Computed values

## a free-standing (100) film of 6 cation layers cut from cubic (Fm-3m) ZrO2, with 2 H2O taken up on each face per 26 Å² cell
r²SCAN+rVV10 results
remark: not checked against measurements; the film left that phase as it relaxed, and what it became depends on the search; sensitive to the arrangement of H
layer-averaged cation Bader charge (cation layer 1, numbered from the side with the higher vacuum level): 2.71 e
layer-averaged cation Bader charge (cation layer 2, numbered from the side with the higher vacuum level): 2.68 e
layer-averaged cation Bader charge (cation layer 3, numbered from the side with the higher vacuum level): 2.69 e
layer-averaged cation Bader charge (cation layer 4, numbered from the side with the higher vacuum level): 2.70 e
layer-averaged cation Bader charge (cation layer 5, numbered from the side with the higher vacuum level): 2.68 e
layer-averaged cation Bader charge (cation layer 6, numbered from the side with the higher vacuum level): 2.72 e